Computed values

barium lead iodide (BaPbI) (No. 129) by r2SCAN+rVV10, for the best-conducting or the mean polarisation → lowest plasmon energy ħω_p (highest-conductivity or averaged polarization) 2.58 eV
intermetallic Ca2Pd (No. 62) by r2SCAN, for the best-conducting or the mean polarisation → lowest plasmon energy ħω_p (highest-conductivity or averaged polarization) 9.15 eV
calcium aluminum silicide (CaAlSi) (No. 187) by r2SCAN, for the best-conducting or the mean polarisation → lowest plasmon energy ħω_p (highest-conductivity or averaged polarization) 13.83 eV
sodium platinum hydride (Na4PtH4) (No. 87) by r2SCAN+rVV10, for the best-conducting or the mean polarisation → lowest plasmon energy ħω_p (highest-conductivity or averaged polarization) 3.51 eV
Sc3P (Pnma), wavelength: 633, thickness: 10 by r2SCAN, for the best-conducting or the mean polarisation → lowest plasmon energy ħω_p (highest-conductivity or averaged polarization) 15.88 eV
strontium beryllium germanide (SrBe2Ge2) (No. 129) by r2SCAN, for the best-conducting or the mean polarisation → lowest plasmon energy ħω_p (highest-conductivity or averaged polarization) 14.68 eV
intermetallic SrZn2 (No. 74), wavelength: 555, thickness: 10 by PBEsol, for the best-conducting or the mean polarisation → lowest plasmon energy ħω_p (highest-conductivity or averaged polarization) 10.46 eV
CaMg4Pd (Pmma) by r2SCAN, for the best-conducting or the mean polarisation → lowest plasmon energy ħω_p (highest-conductivity or averaged polarization) 9.58 eV
YRu2P2 (I4/mmm), wavelength: 633, thickness: 10 by PBEsol, for the best-conducting or the mean polarisation → lowest plasmon energy ħω_p (highest-conductivity or averaged polarization) 20.01 eV
yttrium thorium selenide (Y2ThSe4) (No. 65) by r2SCAN+rVV10, for the best-conducting or the mean polarisation → lowest plasmon energy ħω_p (highest-conductivity or averaged polarization) 1.76 eV
K2Sr2Sb4I3 (No. 139) by r2SCAN, for the best-conducting or the mean polarisation → lowest plasmon energy ħω_p (highest-conductivity or averaged polarization) 3.07 eV
intermetallic CsRbAu (No. 63) by r2SCAN, for the best-conducting or the mean polarisation (remark: above a zero of ε1 at 1.36 eV that is too damped to count) → lowest plasmon energy ħω_p (highest-conductivity or averaged polarization) 4.46 eV
intermetallic Na2CdBi (No. 225) by r2SCAN, for the best-conducting or the mean polarisation (remark: above a zero of ε1 at 0.90 eV that is too damped to count) → lowest plasmon energy ħω_p (highest-conductivity or averaged polarization) 9.72 eV
ZrSCl (No. 59) by r2SCAN+rVV10, for the best-conducting or the mean polarisation → lowest plasmon energy ħω_p (highest-conductivity or averaged polarization) 2.44 eV
intermetallic Hg2Cd (No. 191), wavelength: 708, thickness: 10 by r2SCAN, for the best-conducting or the mean polarisation → lowest plasmon energy ħω_p (highest-conductivity or averaged polarization) 6.83 eV
lutetium germanide (LuGe3) (No. 63) by r2SCAN+rVV10, for the best-conducting or the mean polarisation → lowest plasmon energy ħω_p (highest-conductivity or averaged polarization) 16.89 eV